Computed values

## wurtzite aluminum antimonide in No. 186
HSE06 results
calculated min. direct gap: 1.759 eV
experiment: AlSb (F-43m): smallest direct gap = 2.2 eV

## La1 Lu1 Se3 in No. 12
MACE-MPA-0 (machine-learned potential) results
remark: doubtful: it relaxed to a cell whose proportions differ from the given one's by over 8%
lowest zone-center optical phonon frequency (negative if imaginary): 41.08 1/cm

## As1 B1 In2 Sb2 in No. 6
LDA results
remark: doubtful: it includes the strain energy of another functional's geometry
formation energy: 0.2 eV per atom

## Ni1 Pd1 Pt2 Si4 in No. 6, +2.4% biaxial strain in the (100) plane, other dimensions held
MACE-MPA-0 (machine-learned potential) results
energy difference ΔE with respect to the unstrained lattice: 17.64 meV per atom
mean in-plane stress (negative in compression): 7.560 GPa

## Cl3 F3 Y2 in No. 187
PBEsol results
remark: without LO-TO splitting
highest phonon wavenumber at q = 0 (without LO–TO splitting): 382 1/cm

## Hf2Zr3TaN6 in P3m1, -4.5% biaxial strain in the (0001) plane, other dimensions held
AM05 results
calculated band gap: 0.0 eV

## Bi4O4Cl3Br in Amm2, +3% biaxial strain in the (001) plane, other dimensions held
vdW-DF2 results
m<sub>e</sub>*: 0.39 m_e

## W4SeTe7 in P3m1
LDA results
calculated min. direct gap: 0.680 eV

## Ag2CaNI in P4/mmm, on the lattice of Na2CaNI
LAK results
total density of states (TDOS) at E<sub>F</sub>: 0.022 states/eV per atom

## As1 Br1 In2 in No. 187
MS2 results
calculated band gap: 0.3 eV

## Ir3 La1 in No. 166, at 4 GPa
vdW-DF-cx results
average volume per atom: 18 A^3/atom

## Au2 Ba3 in No. 148
CHGNet 0.3.0 (machine-learned potential) results
average volume per atom: 39 A^3/atom

## Fe4CoNi5 in P4/mmm
PET-OMat-S (machine-learned potential) results
formation energy: 0.0 eV per atom

## HfS2 in P63/mmc
LDA (VWN) results
remark: doubtful: it includes the strain energy of another functional's geometry
energy relative to the 1T phase: 210.7 meV per atom

## tungsten in No. 229, -1.5% biaxial strain in the (001) plane
rVV10 results
electronic DOS in a window of about ±0.2 eV centered on the Fermi energy: 0.450 states/eV per atom
average Fermi velocity: 7.979 10⁵ m/s
energy difference ΔE with respect to the unstrained lattice: 12.11 meV per atom
mean in-plane stress (negative in compression): -8.309 GPa

## Al2 Fe1 Mn1 Sn2 in No. 115, -3.6% biaxial strain in the (001) plane, other dimensions held
PBEsol results
total magnetic moment per atom: 0.4 μ_B/atom

## Si3 Sn1 in No. 156
GFN1-xTB (tight binding) results
lowest zone-center optical phonon frequency (negative if imaginary): 55.76 1/cm

## Ge2 Ti1 Zr1 in No. 59, at 9 GPa
r2SCAN results
electronic DOS in a window of about ±0.2 eV centered on the Fermi energy: 0.327 states/eV per atom

## Mo1 N2 W1 in No. 194, +0.8% biaxial strain in the (0001) plane
PET-MAD-S 1.6 (machine-learned potential) results
energy difference ΔE with respect to the unstrained lattice: 2.295 meV per atom
mean in-plane stress (negative in compression): 4.476 GPa

## Ga6 S1 Se2 Te3, sheet
PBE+D3(BJ) results
m<sub>e</sub>*: 0.30 m_e

## Li2In3Sn2Pb in Pmmm, +1.5% biaxial strain in the (001) plane, other dimensions held
PW91 results
remark: doubtful
energy difference ΔE with respect to the unstrained lattice: 2.723 meV per atom

## SnZnO2 in P3m1
MACE-MPA-0+D3(BJ) (machine-learned potential) results
average volume per atom: 15 A^3/atom

## Ga1 K1 O4 Sn1 in No. 173
PBEsol results
formation energy: -1.7 eV per atom

## As1 Br1 Pb1 Sr1 in No. 25, at 1.5 GPa
GLLB-SC results
remark: doubtful
m<sub>e</sub>*: 0.91 m_e